Ti2Te [I4/mmm]; HSE06; electronic density of states near the Fermi level (within about 0.2 eV): 0.500 states/eV per atom; avg. Fermi velocity vF: 5.331 10⁵ m/s